Calculated properties

Calculations on a monoclinic InGaSSe(100) slab [P2/m] (film thickness 18.9 Å) with HISS (remark: doubtful: it includes the strain energy of another functional's geometry) yield a surface energy γ of 0.50 J m⁻².